First-principles data

## ordered W₀.₅Mo₀.₅Se₂ (#187), neutral interstitial Cu (Cuᵢ), (0001) biaxial strain ε = +3%, 24-atom cell, relative to the pure elements
PET-OMat-S+D3(BJ) (machine-learned potential) results
formation enthalpy: 1.20 eV

## ZnSnN₂ (#187), neutral interstitial O (Oᵢ), 32-atom cell, chemical potentials of the pure elements
DFT (PBE) results
formation enthalpy: -0.23 eV

## ordered Mg₀.₄Hg₀.₂Zn₀.₄Te (#8), neutral vacant Te site (VTe) (site 4 of 5), 30-atom cell, chemical potentials of the pure elements
DFT (LDA) results
remark: doubtful: it includes the strain energy of another functional's geometry
formation enthalpy: 3.41 eV

## In3AlO6 (R3), neutral Al vacancy, 40-atom cell, from the pure elements
RPBE+D3 results
remark: doubtful: it includes the strain energy of another functional's geometry
formation enthalpy: 12.12 eV

## Mg₃CdZn₂O₆ (#156), neutral vacant Zn site (VZn) (site 2 of 2), 36-atom cell, chemical potentials of the pure elements
DFT (PBE) results
formation enthalpy: 5.13 eV

## ordered MoS₀.₂₅Se₁.₇₅ (#156), neutral interstitial H (Hᵢ), 36-atom cell, chemical potentials of the pure elements
PET-OMat-S+D3(BJ) (machine-learned potential) results
formation enthalpy: 0.43 eV

## InScS₃ (#194), neutral vacant S site (VS) (4-fold site), 30-atom cell, chemical potentials of the pure elements
DFT (PBE) results
remark: doubtful
formation enthalpy: 1.88 eV

## WTaS₃Se (#156), neutral vacant W site (VW), 24-atom cell, chemical potentials of the pure elements
PBE+D3(BJ) results
formation enthalpy: 5.26 eV

## MgZnO2 (R-3m), neutral Zn-on-Mg antisite, 28-atom cell, from the pure elements
DFT (r2SCAN) results
formation enthalpy: 2.97 eV

## ZrWC (#156), neutral Zr antisite on the W site (ZrW), 27-atom cell, chemical potentials of the pure elements
DFT (r2SCAN) results
formation enthalpy: -0.72 eV

## LaCuOS (P4/nmm), neutral La vacancy, 32-atom cell, from the pure elements
PBE+D3 results
remark: doubtful: it includes the strain energy of another functional's geometry
formation enthalpy: 9.80 eV

## β′-TiNi₂Al, neutral vacant Ni site (VNi), 32-atom cell, chemical potentials of the pure elements
MACE-MPA-0 (machine-learned potential) results
formation enthalpy: 1.24 eV

## Li3As (Fm-3m), neutral As vacancy, 64-atom cell, Li-rich
DFT (r2SCAN) results
remark: doubtful: it includes the strain energy of another functional's geometry
formation enthalpy: 1.49 eV

## Ga4P3As (Amm2), neutral P interstitial, 32-atom cell, from the pure elements
DFT (r2SCAN) results
formation enthalpy: 3.86 eV

## Ge₂Si (#6), neutral vacant Si site (VSi) (site 4 of 4), 24-atom simulation cell, Si-rich chemical potentials
DFT (PBE) results
formation enthalpy: 2.19 eV

## SnGe4Se2Te3 (Cm), neutral Ge-on-Se antisite (site 2 of 2), 30-atom cell, from the pure elements
DFT (r2SCAN) results
remark: doubtful
formation enthalpy: 1.63 eV

## Al₆P₂AsSb₃ (#25), neutral vacant Al site (VAl) (site 6 of 6), 48-atom cell, chemical potentials of the pure elements
DFT (PBEsol) results
formation enthalpy: 3.02 eV

## ordered In₀.₆Ga₀.₄P₀.₆As₀.₄ (#44), neutral vacant In site (VIn) (site 2 of 3), 30-atom cell, chemical potentials of the pure elements
DFT (PBEsol) results
remark: doubtful: it includes the strain energy of another functional's geometry
formation enthalpy: 2.78 eV

## bcc Ba, neutral vacancy (VBa), 32-atom cell, chemical potentials of the pure elements
DFT (PBEsol) results
formation enthalpy: 1.16 eV

## R8 Ge, neutral vacancy (VGe) (site 1 of 2), 32-atom cell, chemical potentials of the pure elements
Tersoff (force field) results
remark: doubtful: it relaxed to a cell whose proportions differ from the given one's by over 8%
formation enthalpy: 2.21 eV

## tetrarooseveltite (BiAsO₄), neutral interstitial Cu (Cuᵢ), 24-atom cell, chemical potentials of the pure elements
SCAN results
remark: doubtful: it includes the strain energy of another functional's geometry
formation enthalpy: 3.71 eV

## TiTaAl₄ (#38), neutral vacant Al site (VAl) (site 2 of 4), 36-atom cell, chemical potentials of the pure elements
optB88-vdW results
remark: doubtful: it includes the strain energy of another functional's geometry
formation enthalpy: 1.44 eV

## ordered Bi₂Se₀.₅S₀.₅ (#164), neutral vacant Bi site (VBi) (next to 3 Bi and 3 S), 36-atom cell, chemical potentials of the pure elements
PET-OMAD-S (machine-learned potential) results
remark: doubtful: it includes the strain energy of another functional's geometry
formation enthalpy: 1.05 eV

## Sn3Si3N8 (P-6), neutral N vacancy (next to 1 Si), 28-atom cell, from the pure elements
MACE-MPA-0 (machine-learned potential) results
remark: doubtful: the cell's symmetry or starting geometry may have kept it from a lower structure
formation enthalpy: 0.76 eV

## ordered Zn₂Ge₀.₅Si₀.₅O₄ (#82), neutral native Si interstitial (Siᵢ), 28-atom cell, chemical potentials of the pure elements
vdW-DF2 results
remark: doubtful: it includes the strain energy of another functional's geometry
formation enthalpy: 2.57 eV

## ordered In₀.₅Al₀.₅Sb (#115), neutral Sb antisite on the Al site (SbAl), 32-atom cell, chemical potentials of the pure elements
WC results
remark: doubtful: it includes the strain energy of another functional's geometry
formation enthalpy: 1.57 eV

## Sr₄Bi₃ (#220), neutral vacant Sr site (VSr), 28-atom simulation cell, Sr-rich chemical potentials
DFT (PBEsol) results
formation enthalpy: 3.18 eV

## In2AlN3 (P3m1), neutral N vacancy (site 6 of 6), 36-atom cell, from the pure elements
DFT (PBEsol) results
remark: doubtful
formation enthalpy: 3.51 eV

## RhCu₅Al₆ (#47), neutral Rh antisite on the Cu site (RhCu) (next to 8 Al, 5 Cu and 1 Rh), 24-atom cell, chemical potentials of the pure elements
DFT (r2SCAN) results
remark: doubtful: it includes the strain energy of another functional's geometry
formation enthalpy: -2.08 eV

## HfPtSi (#62), neutral vacant Si site (VSi), 24-atom cell, chemical potentials of the pure elements
DFT (PBEsol) results
formation enthalpy: 3.00 eV

## cubic perovskite RbMgF3 (Pm-3m), neutral Rb vacancy, 35-atom cell, from the pure elements
DFT (PBE) results
formation enthalpy: 6.27 eV

## SnPt3SSe7 (Pm), neutral Pt vacancy (next to 1 S and 5 Se), 24-atom cell, from the pure elements
DFT (r2SCAN) results
remark: doubtful: it includes the strain energy of another functional's geometry
formation enthalpy: 3.28 eV